First-principles data

compound  symmetry  case  functional  remark  electron affinity (semilocal DFT) [eV]  ionization energy (IE) calculated with a semilocal XC functional [eV]
tetragonal TlInTe2  I4/mcm  (110) surface  r2SCAN+rVV10  about 1.0 eV more on a face of like energy  3.66  4.37
thallium pyrovanadate  P-3m1, #164  (0001) face  DFT-r2SCAN  -  2.27  5.11
Cu2BeSnS4  I-42m  (001) surface  DFT-r2SCAN  -  4.27  4.71
murdochite-type Ni6MnO8  Fm-3m  (100) surface  r2SCAN+U  -  3.54  5.89
O12 Te1 W3  P1, #1  (100) face  r2SCAN+rVV10  from the mean of two faces 0.4 eV apart  6.97  9.42
Ba1 Ge1 O9 Si3  P-6c2, #188  (11-20) face  r2SCAN+rVV10  -  3.69  8.49
ZnTiN2  Pna21  (100) surface  r2SCAN+rVV10  -  2.15  4.83
Bi1 Li1 O2  P4/nmm, #129  (001) face  r2SCAN+rVV10  the crystal distorts in a learned potential  3.34  4.39
Al4 Bi2 O9  Pbam, #55  (010) face  DFT-r2SCAN  about 0.3 eV less on a face of like energy  2.44  5.85
MgIn2GeN4  I-42m  (110) surface  r2SCAN+rVV10  -  4.56  5.70
O6 Sc3 Y1  P2₁/m, #11  (30-1) face  r2SCAN+rVV10  -  3.54  6.70
Al1 N2 Y1  Pmc2₁, #26  (110) face  DFT-r2SCAN  -  1.24  3.25